At the WC level, TiGeP2O [Cc] (remark: doubtful: this method may have relaxed the cell to another structure than the given one) shows an average electron effective mass of 0.55 mₑ. At the optB88-vdW level, InAuTe2 [P1, triclinic] shows an average electron effective mass of 0.33 mₑ. According to DFT-r2SCAN, GaAl4P5 [I-4] (remark: doubtful) has an average electron effective mass of 0.33 mₑ. At the DFT-r2SCAN level, ZnPb3S3Se [P3m1, trigonal] shows an average electron effective mass of 0.54 mₑ. According to HISS, CdSrOTe [P6_3mc, hexagonal] has an average electron effective mass of 0.24 mₑ. According to HLE16, NaBSiS4 [I-4, tetragonal] has an average electron effective mass of 1.06 mₑ. According to optB88-vdW, SrLiNaSiO4 [I-4, tetragonal] has an average electron effective mass of 0.45 mₑ. According to DFT-r2SCAN, AgAuF6 [P312, trigonal] (remark: doubtful) has an average electron effective mass of 1.32 mₑ. According to DFT-r2SCAN, ordered Cd0.6Hg0.4Te [R3m, rhombohedral] (remark: doubtful: the gap is so narrow that the bands may be inverted) has an average electron effective mass of 0.03 mₑ. According to HISS, KGaSe2 [I4/mcm] has an average electron effective mass of 0.40 mₑ. According to DFT-PBEsol, SrP2O6 [P-31m, trigonal] has an average electron effective mass of 0.51 mₑ. According to SCAN, PbAlO3 [P-31m, trigonal] has an average electron effective mass of 0.11 mₑ. At the DFT (LDA) level, GaKC2O6 [R-3, rhombohedral] shows an average electron effective mass of 1.14 mₑ. At the DFT-PBEsol level, YSrF5 [P-1, triclinic] shows an average electron effective mass of 0.59 mₑ. At the DFT-r2SCAN level, FrRuF6 [R-3m] (remark: doubtful) shows an average electron effective mass of 5.76 mₑ. At the WC level, Sn5CaTe6 [C2/m, monoclinic] shows an average electron effective mass of 0.13 mₑ. According to DFT-HSE06, BeZn3S2Se2 [Amm2] has an average electron effective mass of 0.21 mₑ. At the vdW-DF-C09 level, InAgSTe [Cc, monoclinic] (remark: doubtful: the gap is so narrow that the bands may be inverted) shows an average electron effective mass of 0.05 mₑ. According to mBJ, Na2CuTaS4 [I-42m] (remark: doubtful) has an average electron effective mass of 0.87 mₑ. At the DFT-PBEsol level, ordered Ag2AuTa0.5Nb0.5S4 [P-4m2, tetragonal] shows an average electron effective mass of 0.38 mₑ. At the TASK level, TiAu2F6 [P-31m, trigonal] shows an average electron effective mass of 0.89 mₑ. At the DFT-r2SCAN level, InTiF5 [Imm2] (remark: doubtful) shows an average electron effective mass of 3.47 mₑ. At the DFT (LDA) level, Rb2SrCdAs2 [P-4m2] shows an average electron effective mass of 0.10 mₑ. At the r²SCAN-L level, NaICl6 [R-3] shows an average electron effective mass of 2.96 mₑ.